Calculated properties

Calculations on Ga20Nb4SiO40 in C2/m with r2SCAN yield a D_calc of 5.53 g/cm^3, an energy relative to the most stable decomposition products of 32 meV per atom and an E_coh of 5.32 eV atom⁻¹.
With r2SCAN, we obtain for ordered ZnTe0.125Se0.875 in F-43m a D_calc of 5.33 g/cm^3, an energy relative to the most stable decomposition products of 13 meV per atom and an E_coh of 2.79 eV atom⁻¹.
Calculations on CsMg6Ti11Cd3ZnB30 in P31m with r2SCAN yield a D_calc of 4.05 g/cm^3, an energy relative to the most stable decomposition products of 58 meV per atom, an E_coh of 5.57 eV atom⁻¹ and a density of states at the Fermi level of 0.18 per eV per atom.
With r2SCAN, we obtain for Zr2TaSi2 in Cmmm a D_calc of 7.96 g/cm^3, an energy relative to the most stable decomposition products of 73 meV per atom, an E_coh of 6.54 eV atom⁻¹ and a density of states at the Fermi level of 0.41 per eV per atom.
With r2SCAN+rVV10, we obtain for SnIr2TeS2 in P21 a D_calc of 10.36 g/cm^3, an energy relative to the most stable decomposition products of 29 meV per atom and an E_coh of 4.97 eV atom⁻¹.
Calculations on Sb4Si3O12 in I-43d with r2SCAN yield a D_calc of 4.61 g/cm^3, an energy relative to the most stable decomposition products of 7 meV per atom and an E_coh of 5.23 eV atom⁻¹.
Calculations on NbW2B in Cmcm with PBEsol yield a D_calc of 14.56 g/cm^3, an energy relative to the most stable decomposition products of 13 meV per atom and a density of states at the Fermi level of 0.31 per eV per atom.
With r2SCAN, we obtain for Pa3Zr2N5 in R-3m a D_calc of 11.38 g/cm^3, an energy relative to the most stable decomposition products of 32 meV per atom, an E_coh of 7.26 eV atom⁻¹ and a density of states at the Fermi level of 0.50 per eV per atom.
Calculations on ZnFeCr4O8 in F222 with r2SCAN+U yield a D_calc of 5.19 g/cm^3 and an energy relative to the most stable decomposition products of 1 meV per atom.
With r2SCAN, we obtain for ZnInGaO4 in P2/m a D_calc of 6.19 g/cm^3 and an E_coh of 4.43 eV atom⁻¹. As measured, ZnInGaO4 (R-3m) has a density of 6.1 g/cm³ (single crystal, epitaxial film, X-ray reflectivity).
With r2SCAN+rVV10, we obtain for Al7As3P2S3 in Pmc21 a D_calc of 2.87 g/cm^3, an energy relative to the most stable decomposition products of 28 meV per atom and an E_coh of 4.28 eV atom⁻¹.
Calculations on MnSn5O12 in Pmmm with r2SCAN+rVV10 yield a D_calc of 6.70 g/cm^3, an energy relative to the most stable decomposition products of 48 meV per atom and an E_coh of 4.98 eV atom⁻¹.
With r2SCAN, we obtain for CaMg9Si10As20 in C2 a D_calc of 3.57 g/cm^3, an energy relative to the most stable decomposition products of 26 meV per atom and an E_coh of 3.47 eV atom⁻¹.
With r2SCAN, we obtain for Zn8Hf9N18 in P3m1 a D_calc of 9.12 g/cm^3, an energy relative to the most stable decomposition products of 111 meV per atom, an E_coh of 5.52 eV atom⁻¹ and a density of states at the Fermi level of 0.36 per eV per atom.
With r2SCAN, we obtain for Ti6Ru6OsAl in C2/m a D_calc of 9.22 g/cm^3, an energy relative to the most stable decomposition products of -3 meV per atom, an E_coh of 6.40 eV atom⁻¹ and a density of states at the Fermi level of 0.22 per eV per atom.
With r2SCAN+rVV10, we obtain for V2O5·3H2O in C2 a D_calc of 2.28 g/cm^3, an energy relative to the most stable decomposition products of 48 meV per atom and an E_coh of 4.56 eV atom⁻¹. Experiment gives V2O5(H2O)3 (navajoite) a density of 2.56 g/cm³.